Computed values

| crystal | case | functional | remark | In 3d BE shift vs. mean In BE of the defect-free film [eV] |
|---|---|---|---|---|
| melt-quenched amorphous InGaZnO4 (quench rate 3 K/ps) | In atom (with a share of the trapped electrons; neighbours O at 2.19, 2.31, 2.32 and 2.33 Å; nearest metal In at 2.95 Å; 4.58 Å from the defect) at interstitial H (charge -1; as a hydroxyl; nearest metals In at 2.5 Å, Zn at 2.6 Å, In at 2.6 Å, Ga at 2.8 Å and Zn at 2.8 Å) | LAK ΔSCF on r2SCAN geometries | not checked against measurements; a learned potential made the glass; it may ionize in a larger cell; metals trap two of the electrons, and in HSE06 such forms are almost never as stable as charge +1; without the cell's charged background, about 0.2 eV higher per unit of positive charge | -0.27 |